First-principles data

r2SCAN shifted to the HSE06 gap predicts that Ag2AuGaF6 in #12 has an onset of direct absorption at 1 per μm of 3.08 eV, a calculated onset above band gap of 0.24 eV, an onset of direct absorption at 10 per μm of 3.63 eV, a direct absorption at 589 nm of 0.00 per μm and an efficiency of an ideal solar cell 0.5 μm thick by direct absorption of 3.7 %.